First-principles data

Within DD-RSH-CAM with spin-orbit coupling, gamma-copper monoiodide (F-43m, no. 216) is found to have a calculated bandgap of 3.6 eV. When it is measured, the band gap is 3.12 eV (zincblende, direct, T up to about 10 K).

Rb2NaAlP2 (Ibam, no. 72) was studied in r2SCAN meta-GGA, where its calculated bandgap equals 1.9 eV.

Within r2SCAN meta-GGA, RbPaF6 (P-31c, no. 163) is found to have a calculated bandgap of 5.0 eV.

Tl3HgTeO5 (P-1, no. 2) was studied in r²SCAN+rVV10, where its calculated bandgap equals 1.4 eV.

Within HSE06 hybrid DFT, silver indium disulfide (Pna21, no. 33) is found to have a calculated bandgap of 1.6 eV. As measured, it has a band gap of 1.96 eV (orthorhombic, single crystal).

anhydrous magnesium chloride (Fm-3m, no. 225) was studied in DFT (PBE), where its calculated bandgap equals 3.2 eV. Measurements on MgCl2 (R-3m) find a band gap of 9.2 eV.

AgCl5 (R3m, no. 160) was studied in DFT (PBE), where its calculated bandgap equals 1.5 eV.

magnesium gallium sulfide (I-4, no. 82) was studied in HSE06 hybrid DFT, where its calculated bandgap equals 3.8 eV.

Within r2SCAN meta-GGA, Rb3NaCoH6 (R-3m, no. 166) is found to have a calculated bandgap of 0.0 eV.

Within DFT (PBE), K2CrSe2 (Immm) is found to have a calculated bandgap of 1.0 eV.

Cr2TaO6 (P21, no. 4) was studied in HSE06+D3, where its calculated bandgap equals 1.5 eV.

Ba3Hf2SnO9 (Immm, no. 71) was studied in r2SCAN meta-GGA, where its calculated bandgap equals 4.8 eV.

Rb3TaS4 (Pnma, no. 62) was studied in DD-r²SCANH with spin-orbit coupling, where its calculated bandgap equals 5.1 eV.

Within r²SCAN+rVV10, FrSrSb (P-6m2, no. 187) is found to have a calculated bandgap of 0.0 eV.

Within HSE06 hybrid DFT, PbSn2IF5 (Cm, no. 8) is found to have a calculated bandgap of 3.3 eV.

Within DFT (PBE), Ba3AuO2I3 (R32, no. 155) is found to have a calculated bandgap of 2.4 eV.